LDA (VWN) run on AgW2 in Fmmm finished: electronic density of states near the Fermi level (within about 0.2 eV) = 0.726 states/eV per atom, average electron speed at the Fermi level = 5.035 10⁵ m/s